Computed values

crystal & symmetry & case & functional & calculated band gap [eV] \\
\hline
HgIn4Sb4S & R3m & +2% uniaxial strain along [1-100] & r2SCAN & 0.00 \\
thallium hexafluoroantimonate & C2/m & (001) in-plane biaxial strain of -1% & HSE06 & 5.35 \\